Computed values

When gaseous Ru(OMe)3⁻ (triplet, anion of: trimethoxoruthenium) is calculated with PBE0-D3(BJ)//ωB97X-D3(BJ) (remark: a ground state's spin is unsure), the singlet–triplet electronic energy gap (E$_S$ − E$_T$) is 0.11 eV and the ΔE$_{elec}$ (quintet − triplet) is 0.26 eV.

When gaseous Ti(NH2)(NMe2) (name: amido(dimethylamido)titanium) is calculated with ωB97M-V//ωB97X-D3(BJ) (remark: the singlet is spin-contaminated, so the true gap is probably about twice this; a structure keeps a stray imaginary mode), the singlet–triplet electronic energy gap (E$_S$ − E$_T$) is 0.30 eV.